Computed values

[r2SCAN+rVV10 on r2SCAN geometries] initially bare Si(100), with buckled dimers (p(2×2)), then modified (added H: 5.1 per nm²), recoil ejection of SiH from the surface, kick along the outward normal to the group SiH as a whole, which has 3 Si-Si bonds to the surface and whose Si lies 1.39 Å below the highest atom, 1.18 nm² cell at 0 K (remark: the same calculation in r2SCAN missed its lab check on differences between elements' cohesive energies): unrelaxed removal energy of neutral SiH (all atoms fixed) = 7.13 eV